When one hydrogen atom on free-standing monolayer hexagonal BN with a 21.8° tilt boundary made of pentagons and heptagons, with B–B bonds (deposited from above, landing site, relaxed defect's faces inequivalent (one called upper)) is calculated with r2SCAN+rVV10, the height above the sheet's mid-plane is 1.21 Å, the Bader charge of H is -0.50 e, the magnetic moment in the PAW sphere of H is 0.06 μB, the shortest distance from the guest H to the sheet's B is 1.37 Å, the largest displacement of an atom of the sheet is 0.04 Å and the net spin moment is 1 μB.